Calculated properties

We ran DFT-r2SCAN on iridium substituting for silicon in alpha-quartz SiO2 (in its lowest form at each charge) (remark: the supercell may bias an open shell's anisotropy; not checked against measurements) and found that its algebraically smallest eigenvalue of Pij, the elastic dipole tensor, in the -1 charge state with EF at the valence-band edge (positive if the crystal expands) is -4.7 eV, its intermediate principal component of the defect elastic dipole in charge state -1, Fermi energy at the valence-band maximum, positive for a defect that expands the host is 6.1 eV and its P1 in the -1 charge state for EF = Ev (elastic dipole principal values ordered P1 ≥ P2 ≥ P3, positive for dilatation of the crystal) is 9.2 eV.
When interstitial Mg in wurtzite AlN in P63mc (in the lowest form on its migration path) is calculated with DFT-r2SCAN (remark: a rival form or path lies close; not checked against measurements), the algebraically smallest eigenvalue of Pij, the elastic dipole tensor, in the +2 charge state with EF at the valence-band edge (positive if the crystal expands) is 8.1 eV, the intermediate principal component of the defect elastic dipole in charge state +2, Fermi energy at the valence-band maximum, positive for a defect that expands the host is 8.1 eV and the P1 in the +2 charge state for EF = Ev (elastic dipole principal values ordered P1 ≥ P2 ≥ P3, positive for dilatation of the crystal) is 20.6 eV.
When silver substituting for nickel in orthorhombic NiSi in No. 62 is calculated with RPBE (remark: not checked against measurements), the lowest principal elastic dipole moment (positive sign: defect expands the lattice) is 8.1 eV, the intermediate principal elastic dipole component (sign convention: positive = expansive) is 10.0 eV and the largest eigenvalue of the defect force-dipole tensor (positive when the defect expands the lattice) is 10.6 eV.
When titanium substituting for aluminum in L12 Al3Sc in No. 221 is calculated with DFT-PBEsol (remark: not checked against measurements), the lowest principal elastic dipole moment (positive sign: defect expands the lattice) is 2.0 eV, the intermediate principal elastic dipole component (sign convention: positive = expansive) is 2.0 eV and the largest eigenvalue of the defect force-dipole tensor (positive when the defect expands the lattice) is 5.0 eV.
We ran DFT-r2SCAN on Hf on In's site next to interstitial O in InGaZnO4 in P2/m (with its cations ordered, in its lowest form at each charge) (remark: the supercell may bias an open shell's anisotropy; not checked against measurements) and found that its algebraically smallest eigenvalue of Pij, the elastic dipole tensor, in the +2 charge state with EF at the valence-band edge (positive if the crystal expands) is 4.1 eV, its intermediate principal component of the defect elastic dipole in charge state +2, Fermi energy at the valence-band maximum, positive for a defect that expands the host is 11.8 eV and its P1 in the +2 charge state for EF = Ev (elastic dipole principal values ordered P1 ≥ P2 ≥ P3, positive for dilatation of the crystal) is 26.1 eV.
We ran DFT-r2SCAN on the rhenium–vacancy complex (Re_Ti–V_Ti) in osbornite (TiN) (in the lowest form on its migration path) (remark: a rival form or path lies close; not checked against measurements) and found that its lowest principal elastic dipole moment (positive sign: defect expands the lattice) is -4.9 eV, its intermediate principal elastic dipole component (sign convention: positive = expansive) is -4.9 eV and its largest eigenvalue of the defect force-dipole tensor (positive when the defect expands the lattice) is -3.7 eV.
We ran HSEsol on interstitial H next to interstitial H in MgO in Fm-3m (in its lowest form at each charge) (remark: the pair may not be bound; not checked against measurements) and found that its algebraically smallest eigenvalue of Pij, the elastic dipole tensor, in the -2 charge state with EF at the valence-band edge (positive if the crystal expands) is 20.8 eV, its intermediate principal component of the defect elastic dipole in charge state -2, Fermi energy at the valence-band maximum, positive for a defect that expands the host is 26.8 eV and its P1 in the -2 charge state for EF = Ev (elastic dipole principal values ordered P1 ≥ P2 ≥ P3, positive for dilatation of the crystal) is 27.4 eV.
We ran DFT-r2SCAN on Ir on Si's site in diamond cubic Si in Fd-3m (in its lowest form at each charge) (remark: the spin is unsure) and found that its algebraically smallest eigenvalue of Pij, the elastic dipole tensor, in the -1 charge state with EF at the valence-band edge (positive if the crystal expands) is -7.8 eV, its intermediate principal component of the defect elastic dipole in charge state -1, Fermi energy at the valence-band maximum, positive for a defect that expands the host is -6.8 eV and its P1 in the -1 charge state for EF = Ev (elastic dipole principal values ordered P1 ≥ P2 ≥ P3, positive for dilatation of the crystal) is 7.6 eV.
When iridium substituting for cobalt in FeSi-type CoSi is calculated with DFT-r2SCAN (remark: not checked against measurements), the lowest principal elastic dipole moment (positive sign: defect expands the lattice) is 9.7 eV, the intermediate principal elastic dipole component (sign convention: positive = expansive) is 9.7 eV and the largest eigenvalue of the defect force-dipole tensor (positive when the defect expands the lattice) is 10.6 eV.
We ran DFT-r2SCAN on Sn on Ga's site next to a vacancy of Ga in β-Ga2O3 in C2/m (in its lowest form at each charge) (remark: the supercell may bias an open shell's anisotropy; not checked against measurements) and found that its lowest eigenvalue of the elastic dipole tensor in charge state 0 (positive for lattice expansion) is -4.4 eV, its P2 (q = 0), elastic dipole tensor eigenvalue with P1 ≤ P2 ≤ P3 (positive for expansion) is 1.3 eV and its maximum eigenvalue of the elastic dipole tensor Pij for q = 0 (positive = expansive) is 10.3 eV.
When interstitial Mo in 4H-SiC in P63mc (in the lowest form on its migration path) is calculated with DFT-HSE06 (remark: a rival form or path lies close; the supercell may bias an open shell's anisotropy; not checked against measurements), the algebraically smallest eigenvalue of Pij, the elastic dipole tensor, in the +1 charge state with EF at the valence-band edge (positive if the crystal expands) is 11.3 eV, the intermediate principal component of the defect elastic dipole in charge state +1, Fermi energy at the valence-band maximum, positive for a defect that expands the host is 26.0 eV and the P1 in the +1 charge state for EF = Ev (elastic dipole principal values ordered P1 ≥ P2 ≥ P3, positive for dilatation of the crystal) is 26.0 eV.
When the carbon interstitial in zinc blende SiGe in No. 216 (an ordered alloy, in the lowest form on its migration path) is calculated with DFT-HSE06 (remark: not checked against measurements), the lowest eigenvalue of the elastic dipole tensor in charge state 0 (positive for lattice expansion) is -5.1 eV, the P2 (q = 0), elastic dipole tensor eigenvalue with P1 ≤ P2 ≤ P3 (positive for expansion) is 4.9 eV and the maximum eigenvalue of the elastic dipole tensor Pij for q = 0 (positive = expansive) is 15.0 eV.
When the copper interstitial in hafnon (HfSiO4) (in the lowest form on its migration path) is calculated with DFT-r2SCAN (remark: the supercell may bias an open shell's anisotropy; not checked against measurements), the algebraically smallest eigenvalue of Pij, the elastic dipole tensor, in the +2 charge state with EF at the valence-band edge (positive if the crystal expands) is 7.2 eV, the intermediate principal component of the defect elastic dipole in charge state +2, Fermi energy at the valence-band maximum, positive for a defect that expands the host is 11.2 eV and the P1 in the +2 charge state for EF = Ev (elastic dipole principal values ordered P1 ≥ P2 ≥ P3, positive for dilatation of the crystal) is 15.5 eV.
When a substitutional titanium impurity in C in No. 227 (in its lowest form at each charge) is calculated with DFT-r2SCAN, the algebraically smallest eigenvalue of Pij, the elastic dipole tensor, in the -1 charge state with EF at the valence-band edge (positive if the crystal expands) is 32.7 eV, the intermediate principal component of the defect elastic dipole in charge state -1, Fermi energy at the valence-band maximum, positive for a defect that expands the host is 32.7 eV and the P1 in the -1 charge state for EF = Ev (elastic dipole principal values ordered P1 ≥ P2 ≥ P3, positive for dilatation of the crystal) is 41.0 eV.
When fluorine substituting for oxygen in sinoite (Si2N2O) (in its lowest form at each charge) is calculated with DFT-HSE06 (remark: not checked against measurements), the algebraically smallest eigenvalue of Pij, the elastic dipole tensor, in the -1 charge state with EF at the valence-band edge (positive if the crystal expands) is -10.5 eV, the intermediate principal component of the defect elastic dipole in charge state -1, Fermi energy at the valence-band maximum, positive for a defect that expands the host is -2.1 eV and the P1 in the -1 charge state for EF = Ev (elastic dipole principal values ordered P1 ≥ P2 ≥ P3, positive for dilatation of the crystal) is 1.3 eV.
When the hydrogen–hydrogen complex (H_i–H_i) in β-Si3N4 in No. 176 (in its lowest form at each charge) is calculated with DFT-r2SCAN (remark: the pair may not be bound; not checked against measurements), the algebraically smallest eigenvalue of Pij, the elastic dipole tensor, in the -2 charge state with EF at the valence-band edge (positive if the crystal expands) is 5.9 eV, the intermediate principal component of the defect elastic dipole in charge state -2, Fermi energy at the valence-band maximum, positive for a defect that expands the host is 13.8 eV and the P1 in the -2 charge state for EF = Ev (elastic dipole principal values ordered P1 ≥ P2 ≥ P3, positive for dilatation of the crystal) is 19.1 eV.
We ran DFT-r2SCAN on S on Rh's site in Rh in Fm-3m (remark: the same calculation in PBEsol missed its lab check) and found that its lowest principal elastic dipole moment (positive sign: defect expands the lattice) is 3.1 eV, its intermediate principal elastic dipole component (sign convention: positive = expansive) is 3.1 eV and its largest eigenvalue of the defect force-dipole tensor (positive when the defect expands the lattice) is 5.4 eV.
We ran DFT-HSE06 on the hydrogen interstitial in baddeleyite (ZrO2) (in its lowest form at each charge) (remark: not checked against measurements) and found that its algebraically smallest eigenvalue of Pij, the elastic dipole tensor, in the -1 charge state with EF at the valence-band edge (positive if the crystal expands) is -2.4 eV, its intermediate principal component of the defect elastic dipole in charge state -1, Fermi energy at the valence-band maximum, positive for a defect that expands the host is 2.6 eV and its P1 in the -1 charge state for EF = Ev (elastic dipole principal values ordered P1 ≥ P2 ≥ P3, positive for dilatation of the crystal) is 8.3 eV.
We ran DFT-PBEsol on rhodium substituting for aluminum in θ-CuAl2 (remark: not checked against measurements) and found that its lowest principal elastic dipole moment (positive sign: defect expands the lattice) is -8.5 eV, its intermediate principal elastic dipole component (sign convention: positive = expansive) is -2.1 eV and its largest eigenvalue of the defect force-dipole tensor (positive when the defect expands the lattice) is -0.5 eV.
When the germanium–hydrogen complex (Ge_Ga–H_i) in α-GaN (in its lowest form at each charge) is calculated with DFT-r2SCAN (remark: not checked against measurements), the lowest eigenvalue of the elastic dipole tensor in charge state 0 (positive for lattice expansion) is 0.0 eV, the P2 (q = 0), elastic dipole tensor eigenvalue with P1 ≤ P2 ≤ P3 (positive for expansion) is 2.6 eV and the maximum eigenvalue of the elastic dipole tensor Pij for q = 0 (positive = expansive) is 5.1 eV.
When iron substituting for lanthanum in A-type La2O3 (in its lowest form at each charge) is calculated with DFT-r2SCAN (remark: the supercell may bias an open shell's anisotropy; not checked against measurements), the algebraically smallest eigenvalue of Pij, the elastic dipole tensor, in the +2 charge state with EF at the valence-band edge (positive if the crystal expands) is -9.9 eV, the intermediate principal component of the defect elastic dipole in charge state +2, Fermi energy at the valence-band maximum, positive for a defect that expands the host is -6.8 eV and the P1 in the +2 charge state for EF = Ev (elastic dipole principal values ordered P1 ≥ P2 ≥ P3, positive for dilatation of the crystal) is 3.0 eV.
When C on O's site next to Si on Hf's site in HfZrO4 in Pc (an ordered alloy, in its lowest form at each charge) is calculated with DFT-r2SCAN (remark: the supercell may bias an open shell's anisotropy; not checked against measurements), the algebraically smallest eigenvalue of Pij, the elastic dipole tensor, in the +1 charge state with EF at the valence-band edge (positive if the crystal expands) is 0.2 eV, the intermediate principal component of the defect elastic dipole in charge state +1, Fermi energy at the valence-band maximum, positive for a defect that expands the host is 3.3 eV and the P1 in the +1 charge state for EF = Ev (elastic dipole principal values ordered P1 ≥ P2 ≥ P3, positive for dilatation of the crystal) is 13.0 eV.
We ran DFT-HSE06 on bromine substituting for oxygen in alpha-Al2O3 in No. 167 (in its lowest form at each charge) (remark: not checked against measurements) and found that its algebraically smallest eigenvalue of Pij, the elastic dipole tensor, in the +1 charge state with EF at the valence-band edge (positive if the crystal expands) is 16.3 eV, its intermediate principal component of the defect elastic dipole in charge state +1, Fermi energy at the valence-band maximum, positive for a defect that expands the host is 23.5 eV and its P1 in the +1 charge state for EF = Ev (elastic dipole principal values ordered P1 ≥ P2 ≥ P3, positive for dilatation of the crystal) is 38.0 eV.
We ran DD-r2SCAN on the aluminum–nitrogen complex (Al_Hf–N_O) in monoclinic HfO2 (in its lowest form at each charge) (remark: the pair may not be bound; not checked against measurements) and found that its algebraically smallest eigenvalue of Pij, the elastic dipole tensor, in the -2 charge state with EF at the valence-band edge (positive if the crystal expands) is -13.4 eV, its intermediate principal component of the defect elastic dipole in charge state -2, Fermi energy at the valence-band maximum, positive for a defect that expands the host is 0.6 eV and its P1 in the -2 charge state for EF = Ev (elastic dipole principal values ordered P1 ≥ P2 ≥ P3, positive for dilatation of the crystal) is 6.6 eV.